Calculations on a Ta6Al7(10-11) slab [R-3m, rhombohedral] (8.7 Å film) with PET-OMat-S (machine-learned potential) yield a surface energy of 1.91 J/m^2.
Calculations on a Nb4W3Mo2(10-10) slab [P-3m1, trigonal] (3.9 Å film) with r2SCAN+SOC (remark: doubtful: it includes the strain energy of another functional's geometry) yield a surface energy of 3.12 J/m^2.
Calculations on a K2Pd3Se4(110) slab [Fmmm, orthorhombic] (5.5 Å film) with r2SCAN yield a surface energy of 0.69 J/m^2.
Calculations on a Sr2Ca2SbBiO(100) slab [I4mm, tetragonal] (4.8 Å film) with HISS+SOC (remark: doubtful: it includes the strain energy of another functional's geometry) yield a surface energy of 0.76 J/m^2.
Calculations on a Ca3RhCu(001) slab [Pmmn, orthorhombic] (6.5 Å film) with r2SCAN+SOC yield a surface energy of 0.58 J/m^2.
With r2SCAN+SOC, we obtain for the (001) surface of WRh2 [I41/amd] (5.7 Å film) a surface energy of 3.50 J/m^2.
With PBEsol, we obtain for the (11-20) surface of Hg2Zn2S3Te [P3m1] (4.0 Å film) a surface energy of 0.14 J/m^2.
With PBEsol, we obtain for a Nb(111) slab [Fd-3m, cubic] (15.4 Å film) a surface energy of 2.63 J/m^2. When Nb (Im-3m) is measured, the mean surface energy is 2.1 J/m² (high temperature, printed temperature unit doubtful).
Calculations on the (110) surface of MgHN [Ama2] (3.5 Å film) with HISS (remark: doubtful: it includes the strain energy of another functional's geometry) yield a surface energy of 0.95 J/m^2.
With r2SCAN+D3(BJ)-ATM, we obtain for the (110) surface of MoIr [P4/mmm] (9.7 Å film) a surface energy of 3.69 J/m^2.
With SevenNet-0 (machine-learned potential), we obtain for a TiNiGeSi(100) slab [Pmn21, orthorhombic] (7.7 Å film) a surface energy of 0.85 J/m^2.
With vdW-DF3-opt2, we obtain for a TiIrPt(10-10) slab [P63/mmc, hexagonal] (11.3 Å film) (remark: doubtful: it includes the strain energy of another functional's geometry) a surface energy of 2.29 J/m^2.